Simulation summary

When the interface of ZnSe$_{0.9375}$Te$_{0.0625}$ with AlAs, (110) orientation, at the in-plane lattice constant of Ge is calculated with HSE06 with spin–orbit coupling, the valence band offset (ZnSe$_{0.9375}$Te$_{0.0625}$ relative to AlAs) is -0.368 eV, the calculated energy gap of ZnSe$_{0.9375}$Te$_{0.0625}$ is 2.186 eV and the calculated energy gap of AlAs is 1.967 eV.

We ran a dielectric-dependent hybrid with spin–orbit coupling on the interface of SrSnO$_3$ with Sr$_{0.5}$Pb$_{0.5}$HfO$_3$, (001) orientation, at the in-plane lattice constant of Sr$_{0.5}$Pb$_{0.5}$HfO$_3$ and found that its valence band offset (SrSnO$_3$ relative to Sr$_{0.5}$Pb$_{0.5}$HfO$_3$) is -1.340 eV, its calculated energy gap of SrSnO$_3$ is 4.061 eV and its calculated energy gap of Sr$_{0.5}$Pb$_{0.5}$HfO$_3$ is 4.271 eV.